Calculated properties

Task: estimate the r²SCAN+rVV10//rev-vdW-DF2 result for the reaction Sc(CH3CH(CH2)CH3)Br2* → Sc(CH3C(CH2)CH3)Br2* + H* on Al/Sc-terminated Al3Sc(111) (remark: the same calculation in rev-vdW-DF2 missed its lab check; the barrier may be too low, as DFT didn't follow the whole path).
Answer: barrier height from the adsorbed reactant to the transition state 0.62 eV

Task: estimate the rev-vdW-DF2 result for the reaction RhH(PF3)* → RhH* + PF3* on Rh(111) (remark: this method missed its lab check; a ligand is bound by another atom than usual).
Answer: barrier height from the adsorbed reactant to the transition state 0.18 eV

Task: estimate the rev-vdW-DF2 result for CHCHCH(ads) → C2H2(ads) + CH(ads) on mixed-terminated (N/Ti) TiN(100) (remark: this method missed its lab check).
Answer: barrier height from the adsorbed reactant to the transition state 1.73 eV

Q: What does RPBE//rev-vdW-DF2 give for CH3CHCHC* → CH2CHCHC* + H* on Ni(111)?
A: The barrier height from the adsorbed reactant to the transition state is 0.62 eV.